Task: estimate the HSE06 result for a Fe(Al) center in 2H-aluminum nitride (charge +1, spin 2, about C3v symmetry, nucleus: Al with 4 N at 1.87 to 1.95 Å, 3.12 Å from the atom with the most spin, mean of 3 alike) (remark: the isotropic part lacks core polarization).
Answer: ²⁷Al isotropic hyperfine coupling constant 4.99 MHz and b(²⁷Al) = (A_∥ − A_iso)/2 0.73 MHz

Task: estimate the HSE06 result for W(Hf)–Al(Zr) in ordered Hf₀.₅Zr₀.₅O₂ (No. 7) (polar orthorhombic phase, Hf and Zr in alternate (001) planes, charge -3, spin 1, about C1 symmetry, nucleus: Al with 6 O at 1.83 to 2.09 Å, part of the defect, 3.66 Å from the atom with the most spin) (remark: the isotropic part lacks core polarization).
Answer: ²⁷Al isotropic hyperfine coupling constant 13.1 MHz and b(²⁷Al) = (A_∥ − A_iso)/2 0.87 MHz

Q: What does PBEsol on HSE06 geometries give for Zn(Al)–F(O) in corundum (alumina) (charge -1, spin 1/2, about C1 symmetry, nucleus: Al with 5 O at 1.83 to 2.00 Å, 3.27 Å from the atom with the most spin) (remark: this charge is never the stable one; the isotropic part lacks core polarization)?
A: The ²⁷Al isotropic hyperfine coupling constant is 370 MHz and the b(²⁷Al) = (A_∥ − A_iso)/2 is 13.7 MHz.

Task: estimate the r2SCAN on HSE06 geometries result for Zr(Si)–Al(Si) in α-quartz silica (charge 0, spin 1/2, about C1 symmetry, nucleus: Al with 4 O at 1.69 to 1.80 Å, part of the defect, 1.8 Å from the atom with the most spin) (remark: HSE06, which gave the structure, may spread the hole too far; the isotropic part lacks core polarization).
Answer: ²⁷Al isotropic hyperfine coupling constant -27.5 MHz and b(²⁷Al) = (A_∥ − A_iso)/2 0.57 MHz

Task: estimate the PBEsol on HSE06 geometries result for Al(Zr)–Al(Zr) in baddeleyite (zirconia) (charge -1, spin 1/2, about C1 symmetry, nucleus: Al with 4 O at 1.84 to 1.88 Å, part of the defect, 2.65 Å from the atom with the most spin) (remark: this charge is never the stable one; the isotropic part lacks core polarization).
Answer: ²⁷Al isotropic hyperfine coupling constant -11.6 MHz and b(²⁷Al) = (A_∥ − A_iso)/2 0.47 MHz